Simulation summary

Within r2SCAN+rVV10, Mo3O12W (Cm) (+3% equibiaxial strain in (001)) is found to have an energy relative to the unstrained cell of 16.23 meV/atom and a mean in-plane stress, positive in tension of 6.698 GPa.